Computed values

formula; space group; system; functional; remark; result
monoclinic ZrO2; -; Si_Zr defect; HSE06 hybrid DFT; "a charge may not be stable; the host's gap may be too narrow"; "(0/-) charge transition level above the VBM 4.73 eV; (0/-) charge transition level below the CBM 0.54 eV; (-/2-) charge transition level above the VBM 4.87 eV; (-/2-) charge transition level below the CBM 0.39 eV"
zinc-blende SiGe; F-43m; W_i defect, ordered alloy, lowest-energy configuration for each charge state; HSE06 hybrid DFT; not checked against measurements; "(+/0) charge transition level above the VBM 0.31 eV; dε(+1/0)/dP, referenced to the VBM -15 meV/GPa; pressure coefficient of the depth of the (+1/0) charge transition level below the conduction band edge -2 meV/GPa"
Si_Mo defect in a free-standing 2H-MoSe2 monolayer; -; -; r2SCAN+rVV10; such values missed their lab check; "(-/2-) charge transition level above the VBM 1.74 eV; (-/2-) charge transition level below the CBM -0.17 eV; vacuum-referenced (-1/-2) charge transition level -3.84 eV"
ZnO; -; Mg_Zn defect; DD-RSH-CAM; "a charge may not be stable; the host's gap may be too wide"; "(2+/0) charge transition level above the VBM 0.16 eV; (2+/0) charge transition level below the CBM 3.78 eV"
Si; -; v_Si–H_i center, spin-polarized, total moment 1 μB at charge state 0 and 2 μB at charge state -1; DD-r2SCAN; the spin is unsure; "(0/-) charge transition level above the VBM 0.73 eV; (0/-) charge transition level below the CBM 0.42 eV"
one N atom replacing one O atom in amorphous In-Ga-Zn oxide (In:Ga:Zn atomic ratio 2:1:1); -; average over sites; HSE06 hybrid DFT; "a learned potential made the glass; not checked against measurements, and a related check on crystals missed"; (+/-) charge transition level above the VBM 1.58 eV
Al7GaN8; Cm; Mo_Al defect, chemically ordered alloy, 4b site, 4 N neighbors, mean bond length 1.89 Å; HSE06 hybrid DFT; "less sure for a partly filled d or f shell; the host's gap may be too narrow"; "(0/-) charge transition level above the VBM 4.36 eV; (0/-) charge transition level below the CBM 0.87 eV"
hafnon (HfSiO4); -; P_i defect; HSE06 hybrid DFT; "a lower state may be missing; a charge may not be stable; the carriers may be the host's own; the host's gap may be too narrow; this method missed its lab check"; "(3-/5-) charge transition level above the VBM 7.10 eV; (3-/5-) charge transition level below the CBM 0.11 eV"